PBEsol+D3 predicts that magnesium tin oxide (MgSnO₂) in No. 59 (remark: doubtful: it includes the strain energy of another functional's geometry) has an enthalpy of formation of -1.81 eV atom⁻¹.

PET-OMAD-S (machine-learned potential) predicts that GaSbAl₄N₂P₄ in No. 8 has an enthalpy of formation of -0.46 eV atom⁻¹.